Task: estimate the r2SCAN result for ordered ZrHf1.5Ti0.5O in Imm2, orthorhombic.
Answer: average bond length from Hf to its 2 closest atoms 2.188 angstrom